adsorbate-free Cu(100) surface, ordered monolayer of the alkyne C12H5F17 (R-C≡CH → RCC* + ½ H2, R = 1H,1H,2H,2H-perfluorodecyl), molecules packed at 2.63 per nm², 1 to a cell | rev-vdW-DF2 (remark: not checked against measurements) | grafting energy per molecule from the vapour onto the ungrafted surface (favourable when negative): -1.77 eV | monolayer formation energy per unit area from the uncoated surface and the gas (negative if favourable): -4.7 eV/nm² | work function Φ of the uncoated substrate: 4.81 eV
bare W(110), C atom (bonded to 3 C, and to W of the surface) of intact adsorbed Pt(MeCp)Me3, coverage 0.88 per nm² | RPBE ΔSCF on r2SCAN+rVV10 geometries (remark: not checked against measurements; partly dissociated, with a bond stretched by over 18%; at best metastable, as a reacted form is lower) | core-level C 1s binding-energy shift (relative to C bonded to 3 C and Pt in gaseous Pt(MeCp)Me3, after adding the adsorbate-free surface's work function): -1.16 eV
bare ruthenium (0001) substrate, band of the bend of CH bonded to two C and Ru (mixed with the C-C stretch of CH bonded to two C and Ru; C-C stretch of CH bonded to two C; the 4th highest in wavenumber of 6 such; 2 modes per cell) at the reacting site before the step C5H5* + H* → CpH (earlier: CpH dissociates at a bond to H), supercell cross-section 1.0 nm² | r2SCAN+rVV10 (remark: not checked against measurements) | out-of-plane IR intensity per cell: 0.0 km/mol
a-In-Zn-O (cation ratio In:Zn = 2:1), O atom (bonded to 4 In; 3.17 Å from the defect) at interstitial H (charge +1; as a hydroxyl; nearest metals In at 2.6 Å, In at 2.7 Å, In at 2.8 Å, In at 2.9 Å and In at 3.0 Å) | HSE06 on r2SCAN geometries (remark: such values missed their lab check; a learned potential made the glass) | C_Q (e²qQ/h) of ¹⁷O: -2.50 MHz
beta-Ga2O3 (space group C2/m), Mg on Ga's site next to Sn on Ga's site, charge +1, spin 1/2, on the Ga site with 6 O at a mean 2.00 Å and the Ga site with 6 O at a mean 2.00 Å, about C1 symmetry, nucleus: O with 3 Ga at 1.84 to 1.96 Å, 3.03 Å from the atom with the most spin | r2SCAN on HSE06 geometries (remark: in a test radical the isotropic part was over 25% off the all-electron value) | isotropic hyperfine interaction with the oxygen-17 nucleus: -7.09 MHz | ¹⁷O dipolar hyperfine coupling T (A∥ = a_iso + 2T): -7.24 MHz
splitting of surface-bound N2H4 into 2 surface-bound NH2 fragments on molybdenum(321) with a pre-existing chlorine coverage of 7.2 atoms per nm², cell cross-section 1.11 nm^2 | rev-vdW-DF2 (remark: this method missed its lab check on clean surfaces' barriers) | reaction barrier measured from the adsorbed reactant: 0.54 eV | activation energy of the reverse reaction from the separately adsorbed products: 3.21 eV | ETS(covered) − ETS(clean), both relative to the gas phase: 0.47 eV
baddeleyite (ZrO2), complex formed by a Nb-for-Zr substitution and the F interstitial, charge -1, spin 1/2, about C1 symmetry, nucleus: Zr with 7 O at 2.05 to 2.30 Å, 3.38 Å from the atom with the most spin | HSE06 | ∫(ρ↑ − ρ↓) dV over the atom's Voronoi cell: 0.003 electrons | s-projected spin magnetization within the atom's PAW sphere: 0.001 electrons | d-projected spin magnetization within the atom's PAW sphere: 0.002 electrons
zinc-blende Si0.5Ge0.5, complex formed by a P-for-Ge substitution and a Sb-for-Si substitution, an ordered alloy, charge +1, spin 1/2, about C3v symmetry, nucleus: Si with 4 Ge at 2.40 Å, 5.83 Å from the atom with the most spin, mean of 3 alike | DD-PBE0 on HSE06 geometries | ∫(ρ↑ − ρ↓) dV over the atom's Voronoi cell: 0.014 electrons
RhCl(CO)2(ads) → Rh(CO)2(ads) + Cl(ads) on Si-terminated RhSi(011), MnP structure with axes b < a < c, at an I precoverage of 7.6 nm⁻², cell cross-section 1.58 nm^2 | r2SCAN+rVV10//rev-vdW-DF2 (remark: the same calculation in rev-vdW-DF2 missed its lab check on clean surfaces' barriers; the saddle is mainly another motion than the bond's breaking; it binds differently on the clean surface) | ETS(covered) − ETS(clean), both relative to the gas phase: 3.43 eV
fragmentation of surface-bound Al(C2H5)3 into surface-bound Al(C2H5)2 and C2H5 on CoAl(110) with Al/Co termination and a pre-existing Co adlayer of 17.6 atoms nm⁻², cell cross-section 0.91 nm^2 | rev-vdW-DF2 (remark: this method missed its lab check on clean surfaces' barriers; an adsorbed state may be short-lived; it may split as it lands; the barrier may be far too high, as the path may not begin at the reactant's lowest pose; the barrier may be far too high, as the top wasn't joined to the reactant; the barrier may be too low, as DFT didn't follow the whole path; no saddle, as the path falls straight to the products) | maximum energy along the proposed reaction path, relative to the adsorbed reactant: 0.75 eV
bare hexagonal La2O3(0001), Si atom (in ClH2Si; bonded to 2 H and Cl, and to O of the surface) of reacted SiH2Cl2 (split into ClH2Si (on La and O) and Cl (on La)), coverage 0.83 per nm² | r2SCAN on r2SCAN+rVV10 geometries (remark: other products may be lower; a little less sure, as it converged slowly) | net Bader charge of the core-ionized silicon atom, core-hole charge included: 2.27 e | adsorbate Bader electron gain in the core-hole state (overstates charge transfer): 0.31
In2O3 in the amorphous phase, O atom (bonded to 4 In at 2.11 to 2.33 Å), defect-free, melt-quenched sample 6 | HSE06 on r2SCAN geometries (remark: such values missed their lab check; a learned potential made the glass) | C_Q (e²qQ/h) of ¹⁷O: 1.93 MHz
antipolar orthorhombic (Pbca) HfO2 co-doped with 3.12 cat.% Y and 3.12 cat.% V, fully relaxed Hf30YVO64 supercell, one special quasi-random structure | r2SCAN+rVV10 (remark: not checked against measurements) | pseudocubic short-axis length: 4.989 Å | intermediate edge length of the pseudocubic cell: 5.049 Å | pseudocubic long-axis length: 5.217 Å
cubic NbC (space group Fm-3m, no. 225), vacancy-assisted Re migration, Nb-site substitutional–vacancy pair, vacancy also on the Nb site | RPBE on r2SCAN geometries (remark: the same calculation in r2SCAN missed its lab check; the ideal crystal is unstable in this method) | diffusion activation energy at constant vacancy concentration: 3.97 eV
H-Si(111) surface with each top Si atom singly terminated, etch step (*Si)GeF3 → *SiF + GeF2(g) (GeF2 leaving), supercell cross-section 1.15 nm² | r2SCAN+rVV10 | change Δp in the outward component of the cell's electric dipole moment from the starting surface to the activated complex: 0.01 e Å | charge q on the reacting Si at the TS geometry by Hirshfeld partitioning: 0.10 e | charge q on the reacting Ge at the TS geometry by Hirshfeld partitioning: 0.46 e | charge q on the reacting F at the TS geometry by Hirshfeld partitioning: -0.17 e | Δμ per cell along the outward normal (final minus initial surface, any gaseous product removed): 0.45 e Å
isolated neutral Ta–Hg diatomic system, lowest state identified, atoms colliding head-on, vs. initial relative kinetic energy | scalar-relativistic Hartree-Fock (remark: not checked against measurements; lacks spin-orbit coupling, which matters here) | distance of closest approach at 1 eV: 2.508 Å | distance of closest approach at 3 eV: 2.213 Å | distance of closest approach at 10 eV: 1.879 Å | distance of closest approach at 30 eV: 1.575 Å | distance of closest approach at 100 eV: 1.265 Å
homogeneous gas reaction in which HfCl4 and SiF4 swap ligands to yield HfCl3F and SiClF3 | ωB97X-D3(BJ) | ΔrS(298 K, 1 bar): 25.7 J/(mol K) | ZPE correction to ΔH_rxn: -1.4 kJ/mol
shorted capacitor of wurtzite Al0.67Sc0.33N (0001) on Pt(111) and under Zr-ended ZrN(111), 8 cation planes thick, ordered alloy with zigzag chains of the rarer cation, fcc Pt and rock-salt ZrN strained to fit the film, abrupt single-domain model, polarized away from the top interface | LDA on r2SCAN+rVV10 geometries (remark: the same calculation in HSE06 missed its lab check) | electron barrier Φe at the interface with negative bound polarization charge: 0.75 eV | electron injection barrier at the electrode to which the polarization points: 1.87 eV | hole barrier height for polarization directed away from the interface: 2.10 eV | hole Schottky barrier height with polarization pointing toward the interface: 0.98 eV
a-HfO2/a-In2O3 stack, added N atom (bonded to 2 In at 2.08 to 2.11 Å and 2 Hf at 2.12 to 2.20 Å; 0.3 Å into the amorphous In2O3 from the interface) at an O vacancy with 2 N in place of 2 O beside it (charge +2; 0.6 Å into the amorphous In2O3 from the interface) in a stack | HSE06 (remark: one small model of the interface; includes a wider rearrangement of the stack) | ground-state intrinsic atomic orbital charge q_IAO of N: -0.94 e
alpha-Al2O3 (space group R-3c), Zn on Al's site next to a vacancy of Al, charge -2, spin 1, about C1 symmetry, nucleus: O with 2 Al at 1.85 to 1.90 Å and 1 Zn at 2.12 Å, 3.25 Å from the atom with the most spin | HSE06 | isotropic hyperfine interaction with the oxygen-17 nucleus: -24.4 MHz | ¹⁷O dipolar hyperfine coupling T (A∥ = a_iso + 2T): -59.8 MHz | ¹⁷O NQCC: -13.8 MHz | asymmetry parameter η: 0.37 | ∫(ρ↑ − ρ↓) dV over the atom's Voronoi cell: 0.778 electrons | s-projected spin magnetization within the atom's PAW sphere: 0.012 electrons
amorphous Ir45Ta30N25, melt-quenched | PBEsol (remark: a learned potential made the glass) | d_min(N–N): 2.28 Å | min. N-to-Ta NN distance: 1.90 Å | min. N-to-Ir NN distance: 1.95 Å | d_min(Ta–Ta): 2.77 Å | min. Ta-to-Ir NN distance: 2.42 Å | d_min(Ir–Ir): 2.47 Å
amorphous In-Ga-Zn oxide (In:Ga:Zn = 1:3:6), H atom (neighbours Zn at 1.65 Å (which has 4 O), Zn at 1.70 Å (3 O); nearest O at 2.32 and 2.54 Å) at interstitial H (charge -1; as H on metal; nearest metals Zn at 1.7 Å, Zn at 1.7 Å, Ga at 2.9 Å, Zn at 3.1 Å and Ga at 3.4 Å) | HSE06 on r2SCAN geometries (remark: such values missed their lab check, which had only other elements; a learned potential made the glass; usually not the lowest form at this charge; the sign means little, as η is near 1) | C_Q(²H): 0.044 MHz | electric field gradient asymmetry parameter: 0.95
protolysis of CpIn by N2H4 in the gas phase, giving In(NH2NH) and cyclopentadiene | PBE0-D3(BJ)//ωB97X-D3(BJ) (remark: the same calculation in ωB97M-V missed its lab check on activation energies; the saddle lies below the separated products) | ΔH‡(298 K) relative to separated reactants on the singlet surface: 92.3 kJ/mol
ferroelectric orthorhombic (Pca2_1) HfO2 with 3.12% uncompensated oxygen vacancies (per O site), (111) film, in-plane strain +2% (biaxial), Hf32O62 cell, uniform P → −P via Pbcm, O ions crossing cation planes | PBEsol (remark: the same calculation in r2SCAN+rVV10 missed its lab check; real films switch at far lower fields) | intrinsic Ec from the steepest slope of the path (forward): 17.3 MV/cm | backward intrinsic coercive field (maximum-slope estimate from the switching path): 17.3 MV/cm
hexagonal Pd2Si (space group P-62m, no. 189), migration of the Co interstitial | r2SCAN (remark: not checked against measurements; the whole cell distorts, so it may depend on the cell's size) | migration barrier in all three dimensions: 1.84 eV | formation energy of the highest transition state for Co migration, referenced to bulk Co: 2.65 eV
one Sr adatom on free-standing monolayer 1H-MoS2 with one Mo replaced by Nb | rev-vdW-DF2 on r2SCAN+rVV10 geometries (remark: not checked against measurements) | energy barrier for passing through the monolayer from the landing site: 9.21 eV
V_O defect in the vicinity of the interface between Al2O3 and the Ga-terminated (001) surface of GaAs, 4.7 Å into the amorphous Al2O3 from interface 2, the lower cation-terminated (001) face of GaAs against Al2O3, at a site bonded to 4 Al | r2SCAN (remark: one site in one model; includes a wider rearrangement of the stack; not converged with the cell's size; a lower structure may be missing; the same calculation in HSE06 missed its lab check) | U_eff = E(q+1) + E(q−1) − 2E(q) at q = +1: -0.49 eV
wurtzite GaN (space group P63mc), Ca on Ga's site next to Sc on Ga's site, charge +1, spin 1, about Cs symmetry, nucleus: N with 3 Ga at 1.96 to 1.99 Å and 1 Ca at 2.25 Å, with the most spin, mean of 2 alike | HSE06 | isotropic hyperfine parameter A_iso of ¹⁴N: 13.8 MHz | ¹⁴N anisotropic hyperfine constant b (A∥ = a + 2b): 17.7 MHz | quadrupolar coupling constant CQ for nitrogen-14: 3.96 MHz | asymmetry parameter η: 0.02 | ∫(ρ↑ − ρ↓) dV over the atom's Voronoi cell: 0.752 electrons | s-projected spin magnetization within the atom's PAW sphere: 0.019 electrons
layered hexagonal AlN doped with 8.33 cat% Y, held flat, -2% biaxial strain relative to the wurtzite phase's (0001) plane, one Al44Y4N48 SQS cell | PBEsol (remark: not checked against measurements) | relative energy with respect to the wurtzite film: 524.8 meV per formula unit
Zr(NEtMe)4 adsorbed on bare InP(110), associative (non-dissociative) adsorption at 0.51 nm⁻² | HSE06-D3//r2SCAN+rVV10 (remark: the same calculation in r2SCAN+rVV10 missed its lab check) | binding energy to the surface (negative if bound): -2.42 eV
F2 adsorbed on low-cristobalite SiO2(101) with a surface F density of 4.9 nm⁻², associative (non-dissociative) adsorption at 0.61 nm⁻² | rev-vdW-DF2//r2SCAN+rVV10 (remark: not checked against measurements) | binding energy to the surface (negative if bound): -0.12 eV
wurtzite AlN co-doped with Zn (8.33% of cation sites) and Zr (8.33% of cation sites), (0001) epitaxial film, biaxial strain of +3%, alloy modelled by one Al40Zn4Zr4N48 SQS, spatially uniform P reversal passing through hexagonal BN-like layers | r2SCAN (remark: the same calculation in r2SCAN+rVV10 missed its lab check; real films switch at far lower fields) | intrinsic Ec from the steepest slope of the path (forward): 19.2 MV/cm | backward intrinsic coercive field (maximum-slope estimate from the switching path): 19.6 MV/cm